amorphous InGaZnO4 quenched at 270 K/ps, In atom (bonded to 5 O at 2.06 to 2.31 Å), defect-free quenched configuration #7 | LAK on r²SCAN geometries (remark: such values missed their lab check, which had only other elements; a learned potential made the glass) | C_Q(¹¹⁵In) -210 MHz